Simulation summary

We ran revPBE on NaLaZr2O6 (P4/mmm) (remark: doubtful: it includes the strain energy of another functional's geometry) and found that its ΔHf is -3.01 eV atom⁻¹.
As measured, InSb (F-43m) has a longitudinal speed of sound of 3.8 km/s, a transverse speed of sound of 1.91 km/s (293 K) and a Debye temperature of 203 K (referred to 0 K). As measured, InSb (sphalerite, F-43m) has a Poisson's ratio of 0.27. As measured, InSb (zincblende, F-43m) has a Knoop hardness of 223 kgf/mm² (300 K). When wurtzite indium antimonide is calculated with GGA-PBEsol, the C44 is 16.26 GPa, the Poisson's ratio (Hill) is 0.299, the Vickers hardness (empirical model) is 2.993 GPa, the longitudinal acoustic velocity (polycrystalline average) is 3.491 km/s, the transverse sound velocity vt of the polycrystalline aggregate is 1.870 km/s and the Debye temperature from elastic constants is 190.7 K.
We ran PET-OMat-S+D3(BJ) (machine-learned potential) on rubidium hydroxide (RbOH) (Cmcm, orthorhombic) (under biaxial strain of -2% in the (001) plane) (remark: without LO-TO splitting) and found that its highest Γ-point phonon frequency is 3736 1/cm.
We ran GGA-PBE on a two-dimensional crystal of VW2S5Se (at the lattice parameters of NbW2S5Se) and found that its near-Fermi-level density of states (DOS, window half-width ≈ 0.2 eV) is 0.343 states/eV per atom, its spin polarisation near the Fermi level is -0.07 % and its largest on-site spin moment is 0.337 μB.
We ran GFN1-xTB (tight binding) on SnSi2Ge3 (Imm2, orthorhombic) and found that its bulk modulus B is 75 GPa.
We ran r²SCAN on a two-dimensional crystal of ZrSnS4 and found that its electron affinity (EA) is 6.27 eV.
We ran GGA-PBEsol on 4H-barium manganite (P6_3/mmc, hexagonal) (under biaxial strain of +1.5% in the (11-20) plane) (remark: not the ground state) and found that its net spin moment is 0.60 μB per atom.
We ran HSE06@PBE on CdMgZn2Se4 (P-42m) (+1.6% biaxial strain in the (110) plane) and found that its calculated smallest valence-to-conduction band gap at the same k-point is 1.922 eV.
When ordered Ga0.8Al0.2P0.2As0.8 (R3m, rhombohedral) (under biaxial strain of +2% in the (0001) plane) is calculated with SevenNet-0+D3(BJ) (machine-learned potential), the volume is 22.8 Å^3/atom.
We ran GGA-PBEsol on Sr2TiNbO6 (P4/mmm, tetragonal) and found that its theoretical density is 5.501 g/cm³, its mean nearest-neighbor separation is 2.123 Å, its length of lattice vector a is 3.962 Å, its unit-cell parameter c is 7.923 Å and its average Ti-site bond length (5 nearest neighbors) is 1.976 Å.
We ran r2SCAN+SOC on B2 IrAl (Pm-3m, cubic) and found that its ⟨vF⟩ is 4.875 10⁵ m/s.
We ran LDA on cubic rubidium manganese fluoride (+3% [110] uniaxial strain, lateral dimensions fixed) and found that its calculated E_gap is 2.29 eV.